Computed values

Formula	Method	Remark	Activation energy (Ea) relative to the adsorbed reactant state [eV]
decomposition of surface-bound NBN to surface-bound BN and nitrogen adatom on Ru(10-15)	r²SCAN+rVV10//rev-vdW-DF2	the same calculation in rev-vdW-DF2 missed its lab check; the barrier may be too low, as DFT didn't follow the whole path	1.17
decomposition of surface-bound SiH₂I to surface-bound SiH₂ and iodine adatom on Mo(110)	r²SCAN+rVV10//rev-vdW-DF2	the same calculation in rev-vdW-DF2 missed its lab check; the saddle is mainly another motion than the bond's breaking	0.32